Simulation summary

Compound; Symmetry; System; Method; Result
GaB2P3; P3m1; -; SevenNet-0 (machine-learned potential); min. optical phonon freq. at Γ (imag. as negative) 104.6 cm⁻¹
intermetallic V5Cu; Cmmm; -; DFT (PBEsol); min. optical phonon freq. at Γ (imag. as negative) 154.8 cm⁻¹
Ba3Lu2O7 (barium lutetium oxide); I4/mmm; under an applied pressure of 6 GPa; DFT (PBEsol); min. optical phonon freq. at Γ (imag. as negative) 60.19 cm⁻¹
ThNF; R-3m; +2.25% (0001) biaxial strain, out-of-plane dimension fixed; hybrid DFT (HSE06); min. optical phonon freq. at Γ (imag. as negative) 94.38 cm⁻¹
GaB3As3Sb; P3m1; -; DFT (LDA); min. optical phonon freq. at Γ (imag. as negative) 62.57 cm⁻¹
Pb2HgSn3Se6 (lead mercury tin selenide); C2/m; -2% uniaxial strain parallel to [010]; DFT (r2SCAN); min. optical phonon freq. at Γ (imag. as negative) -45.61 cm⁻¹
TiIrGe (titanium iridium germanide); P-6m2; -; PET-OMat-S (machine-learned potential); min. optical phonon freq. at Γ (imag. as negative) 104.0 cm⁻¹
MgSiS3; R-3; -; r2SCAN+D3(BJ)-ATM; "min. optical phonon freq. at Γ (imag. as negative) 161.6 cm⁻¹; one-third of the trace of the high-frequency dielectric tensor 6.498; long-wavelength index of refraction (isotropic average) 2.549; signed birefringence (nε − nω) -0.108"